DFT results

NaAlSi₆OC₄N₁₄ [P2₁] / PBE0 / calculated least direct gap: 6.50 eV / density: 2.18 g/cm³ / energy above competing phases: 68 meV/atom
RbBa3Ca12Nb16O48 [Fm-3] / r²SCAN / formation energy: -3.04 eV/atom
TeSe₅ [P1] / HSE06 / calculated least direct gap: 1.81 eV / calculated band gap with spin-orbit coupling: 1.57 eV
MgB₂N₂ [R3̄m] / r2SCAN+rVV10 / volume: 7.2 Å³/atom
Al6WO12 [R-3], (0001) surface / r²SCAN / surface energy: 1.08 J/m2
AuZnCuSiTe₄ [I4̄] / r²SCAN / formation energy: -0.18 eV/atom
GaCdTlCs₂Se₄ [P2₁2₁2₁] / HSE06 / magnetic moment: 0.00 μB/atom
barium lead selenide BaPbSe₂ [I4₁/amd], carriers: both / HSE06 / least vertical distance from the electrons' band to the next, near its edge, in HSE06: 0.00 eV / least vertical distance from the electrons' band to the next, near its edge, in HSE06, up to 5 eV: 0.00 eV / hole mass in HSE06, in the lightest direction: 0.34 mₑ / hole mass in HSE06, in the heaviest direction: 1.36 mₑ / density-of-states mass of the holes in HSE06: 1.46 mₑ / assured density-of-states mass of the holes in HSE06: 1.44 mₑ